[DFT-PBEsol] orthorhombic TiNiSi: density of states within about 0.4 eV of the Fermi level = 0.533 states/eV per atom, shear modulus (Hill average) = 111.9 GPa, Young's modulus (Hill average) = 279.8 GPa, Poisson's ratio (Hill average) = 0.250, longitudinal speed of sound in a polycrystal = 7.596 km/s, transverse speed of sound in a polycrystal = 4.384 km/s